Simulation summary

transition-state theory on r2SCAN+rVV10 run on bare Cu(111) surface, reaction CH3O3S* → CH3O2S* + O* at a full inhibitor layer of methanesulfonic acid (bound by MeSO3H → CH3SO3* + ½ H2; 5.4 per nm²), 1.48 nm² cell (remark: this method missed its lab check on layers' densities and losses; faster ways of decomposing weren't searched; other bonds change too; the initial surface has a lower form; the product can fall back, so it assumes a further step that takes 1 s; the products may lie far above their lowest places) finished: lg(r_net / s⁻¹) per site, competing pathways excluded, T = 150 °C = -8.3, lg(r_net / s⁻¹) per site, competing pathways excluded, T = 250 °C = -6.7, lg(r_net / s⁻¹) per site, competing pathways excluded, T = 350 °C = -5.7, lg(r_net / s⁻¹) per site, competing pathways excluded, T = 450 °C = -4.9
BEEF-vdW on rescaled rev-vdW-DF2 geometries run on inward diffusion of H at the Si-terminated Mo3Si(110) surface, 1.5 H atoms/nm², from its most stable site on the surface to that up to 2.15 Å deep (remark: not checked against measurements) finished: ZPE-uncorrected overall barrier = 0.95 eV
rev-vdW-DF2//r2SCAN+rVV10 run on amorphous SiO2 with 4.1×10¹⁴ OH/cm², reaction O-H* + SiMe3(NC4H8) → O-SiMe2(NC4H8)* + CH4 (first ligand exchange), 1.45 nm² cell (remark: not checked against measurements; one patch of a glass that a learned potential made; the reference surface relaxed to a lower form) finished: reactant adsorption energy (negative if bound) = -1.11 eV, E_rxn (separated products vs. separated reactants) = -1.70 eV, reaction energy ΔE, separated reactants → separated products, at the most favorable site found = -2.21 eV, pre-desorption reaction energy, from separated reactants to adsorbed products = -1.80 eV, E_des (product) = 0.10 eV
r2SCAN+rVV10 run on GaN in the flat-layer P6_3/mmc-type hexagonal structure (planarity imposed), with Ca on 25% and Ti on 25% of cation sites, stress-free, one quasi-random Ga24Ca12Ti12N48 cell finished: effective coordination number (ECN) of Ga = 3.9, mean bond length around Ga = 1.995 Å, effective coordination number (ECN) of Ca = 4.8, mean bond length around Ca = 2.310 Å, effective coordination number (ECN) of Ti = 4.1, mean bond length around Ti = 1.973 Å
B2GP-PLYP-D3(BJ)//ωB97X-D3(BJ) run on gas-phase ion-pair formation e⁻ + Ga(O)Me → GaO⁻ + CH3⁺ + e⁻ (remark: not checked against measurements) finished: 0 K thermochemical threshold energy = 10.14 eV
one-shot HSE06 on r2SCAN+rVV10 orbitals and geometries run on a free-standing (01-11) film of 3 cation layers cut from hexagonal (P-3m1) La2O3, indexed on a 3.9 × 3.9 × 6.1 Å cell, bare (remark: not checked against measurements) finished: surface energy γ (mean of both faces) = 0.69 J m⁻², energy relative to the bulk hexagonal (P-3m1) phase = 392.9 meV per cation
r2SCAN + T-matrix and Boltzmann transport run on diamond cubic Si in Fd-3m, substitutional selenium, charge +1, 1 unpaired electron, no free-carrier scattering, 1e20 defects/cm³ (remark: this method missed its lab check on dopants that give free carriers; leaves out scattering by the defect's spin or reorientation) finished: drop in κ_lat at room temperature = 56 %, increase in inverse thermal conductivity at room temperature = 7.8 m K/kW
HSE run on an O vacancy near the interface of amorphous HfO2 on amorphous In3GaZn2O8, 1.4 Å into the amorphous HfO2 from interface 2, total charge +2, reaction: H in the O vacancy + H on a nearby anion → the vacancy + H2 (remark: one path at one site in one model; the H2 is bound to the site; an end point may not be fully relaxed; may include a change elsewhere in the stack; the path dips below its start; not checked against measurements) finished: ΔE‡ (forward) = 1.40 eV, energy difference between final and initial states, E_f − Ei = 1.07 eV